| crystal | space group | case | method | remark | result | lab value |
|---|---|---|---|---|---|---|
| CoIn2 | Fddd | (100) surface, 7.7 Å film | HISS | - | computed band-gap energy 0.00 eV | - |
| Ca₄LaSe₅ | I4/mmm, No. 139 | neutral Se vacancy (VSe) (next to 6 Ca), 30 atoms/cell | r²SCAN+SOC | - | electronic DOS in a window of about ±0.4 eV centered on the Fermi energy 0.226 states/eV per atom | - |
| ordered InTe₀.₄Se₀.₂S₀.₄ | R3̄m, No. 166 | - | rev-vdW-DF2 | doubtful: it includes the strain energy of another functional's geometry | E_f -0.43 eV/atom | - |
| Ta2Ti3WMo10 | Pmmm | - | HISS | - | computed band-gap energy 0.00 eV | - |
| ZnO | Pbca, No. 61 | - | optB86b-vdW | - | computed direct gap Eg,dir 0.820 eV | ZnO (P63mc): band gap = 3.34 eV |
| rocksalt InTe | - | Te-site S (STe), 1/16 substitution | SOGGA | - | electronic DOS in a window of about ±0.4 eV centered on the Fermi energy 0.417 states/eV per atom | - |
| Sc₃RuPd₂(101) surface | P4/mmm, No. 123 | 9.2 Å slab | r²SCAN+rVV10 | - | electronic DOS in a window of about ±0.2 eV centered on the Fermi energy 0.604 states/eV per atom | - |
| Mg8Ag6Sn | - | (10-11) film, about 13 Å thick (on the ordered crystal's own axes), with Pd for the outermost Ag | DFT-PBEsol | - | electronic DOS in a window of about ±0.2 eV centered on the Fermi energy 0.404 states/eV per atom | - |
| ordered Cd₀.₂₅Zn₀.₇₅S₀.₅Te₀.₅ | P3m1, No. 156 | neutral S vacancy (VS) (next to 3 Cd and 1 Zn), 32-atom supercell, referenced to the pure elements | DFT-PBEsol | - | formation energy E_f 3.07 eV | - |
| Ba2HgAsSb | P-1 | neutral As vacancy, 30-atom cell, from the pure elements | r²SCAN+D3(BJ) | - | formation energy E_f 1.86 eV | - |
| Ag₂Cu | P4/nmm, No. 129 | - | PET-MAD-S 1.6 (machine-learned potential) | - | E_f 0.05 eV/atom | - |
| BaTlAs | P3m1, No. 156 | - | r²SCAN+D4 | - | V/N 33.4 Å³ per atom | - |